First-principles data

r2SCAN predicts that Al₃Ga₂InAs₆ (P3m1) (with the lattice vectors of InGa₂Al₃P₆) has an average nearest-neighbor distance of 2.385 Å and a ⟨dNN⟩ (As site, 4-fold coordination) of 2.401 Å.